Simulation summary

## CuAl₂Cr₃Se₈ (R3m), for T = 600 K
r2SCAN meta-GGA results
κL ∥ a (within one 100 nm grain): 2.5 W/(m·K)
intragranular κ_lat along the b axis (grain size 100 nm): 2.5 W/(m·K)
phonon thermal conductivity in the c direction inside one 100 nm grain: 2.4 W/(m·K)

## Dy2SnS5 (Pbam), at 300 K
r2SCAN meta-GGA results
κL ∥ a (within one 100 nm grain): 1.8 W/(m·K)
intragranular κ_lat along the b axis (grain size 100 nm): 2.3 W/(m·K)
phonon thermal conductivity in the c direction inside one 100 nm grain: 3.3 W/(m·K)

## BiMgO₃ (R3), for T = 600 K
r2SCAN meta-GGA results
κL ∥ a (within one 100 nm grain): 1.7 W/(m·K)
intragranular κ_lat along the b axis (grain size 100 nm): 1.7 W/(m·K)
phonon thermal conductivity in the c direction inside one 100 nm grain: 1.5 W/(m·K)

## stranskiite (CuZn₂(AsO₄)₂), for T = 600 K
r2SCAN meta-GGA results
κL ∥ a (within one 100 nm grain): 3.0 W/(m·K)
intragranular κ_lat along the b axis (grain size 100 nm): 2.4 W/(m·K)
phonon thermal conductivity in the c direction inside one 100 nm grain: 2.0 W/(m·K)

## Mg₃IrO₆ (R-3), for T = 600 K
r2SCAN meta-GGA results
κL ∥ a (within one 100 nm grain): 2.6 W/(m·K)
intragranular κ_lat along the b axis (grain size 100 nm): 2.6 W/(m·K)
phonon thermal conductivity in the c direction inside one 100 nm grain: 2.3 W/(m·K)

## gadolinium pyrogermanate (P4₁2₁2), for T = 600 K
r2SCAN meta-GGA results
κL ∥ a (within one 100 nm grain): 1.5 W/(m·K)
intragranular κ_lat along the b axis (grain size 100 nm): 1.5 W/(m·K)
phonon thermal conductivity in the c direction inside one 100 nm grain: 1.9 W/(m·K)

## BaSi₂B₂O₈ (Pnma), for T = 600 K
r2SCAN meta-GGA results
κL ∥ a (within one 100 nm grain): 1.9 W/(m·K)
intragranular κ_lat along the b axis (grain size 100 nm): 3.0 W/(m·K)
phonon thermal conductivity in the c direction inside one 100 nm grain: 2.2 W/(m·K)

## Na2GeO3 (Cmc21), at 300 K
r2SCAN meta-GGA results
κL ∥ a (within one 100 nm grain): 2.9 W/(m·K)
intragranular κ_lat along the b axis (grain size 100 nm): 3.2 W/(m·K)
phonon thermal conductivity in the c direction inside one 100 nm grain: 4.5 W/(m·K)